DFT results

According to r2SCAN+rVV10 shifted to the HSE06 gap, CuVO(SeO3)2 (P21/c) has an onset of direct absorption at 1 per μm of 2.91 eV, a computed onset above band gap of 0.01 eV, an onset of direct absorption at 10 per μm of 2.93 eV, a direct absorption at 589 nm of 0.00 per μm and an efficiency of an ideal solar cell 0.5 μm thick by direct absorption of 3.4 %.